Formula  Symmetry  Functional  N(E) within ~0.4 eV of E$_F$ [states/eV per atom]
CaLa3Ti4O12  Pm  AM05  0.393